P4/mmm NbIr(100) on P-3m1 La2O3(01-11); r2SCAN+rVV10 with HSE06 band edges (remark: this method failed a lab check: a barrier's change between two metals on one substrate); φBn 1.25 eV; φBp 4.03 eV